Calculated properties

LaBiAl₂O₆ in I-42m, no. 121, neutral missing La atom (v_La), 40-site supercell by DFT (PBEsol) => mean outward shift of the defect site's first shell of neighbours 0.099 Å, largest shift of a host atom 0.172 Å
NbW₂MoS₈ in P3m1, no. 156, neutral Mo antisite on the W site (Mo_W) (site 1 of 2), 36-site supercell by PBE+D3(BJ) => mean outward shift of the defect site's first shell of neighbours 0.000 Å, largest shift of a host atom 0.005 Å
HfTi₂N₃ in P-3m1, no. 164, neutral Hf antisite on the Ti site (Hf_Ti), 24-site supercell by r2SCAN meta-GGA => mean outward shift of the defect site's first shell of neighbours 0.025 Å, largest shift of a host atom 0.053 Å
WMoTe₂SSe in P1, no. 1, neutral Se antisite on the S site (Se_S) (site 1 of 2), 24-site supercell by r2SCAN+D3(BJ) => mean outward shift of the defect site's first shell of neighbours 0.028 Å, largest shift of a host atom 0.031 Å
IrCuAl₄ in I422, no. 97, neutral missing Ir atom (v_Ir), 24-site supercell by DFT (PBEsol) => mean outward shift of the defect site's first shell of neighbours -0.056 Å, largest shift of a host atom 0.149 Å
Si₂CGe in Cm, no. 8, neutral missing Ge atom (v_Ge) (site 2 of 3), 24-site supercell by DFT (PBEsol) => mean outward shift of the defect site's first shell of neighbours -0.220 Å, largest shift of a host atom 0.492 Å
W₂Mo₂S₃Te₅ in Pm, no. 6, neutral Te antisite on the S site (Te_S) (site 2 of 3), 24-site supercell by rev-vdW-DF2 => mean outward shift of the defect site's first shell of neighbours 0.067 Å, largest shift of a host atom 0.068 Å
Mo₄S₂SeTe₅ in Pm, no. 6, neutral missing Te atom (v_Te) (site 5 of 5), 24-site supercell by rev-vdW-DF2 => mean outward shift of the defect site's first shell of neighbours -0.081 Å, largest shift of a host atom 0.100 Å